Simulation summary

According to BLYP, the (100) surface of HfAu5 in C2/m (17.6 Å film) has a work function φ of 4.67 eV.

At the HSE06 level, a (311)-oriented fcc Ag surface (4.9 Å film) (remark: doubtful) shows a work function φ of 4.10 eV. When Ag (fcc, Fm-3m) is measured, the work function is 4.3 eV.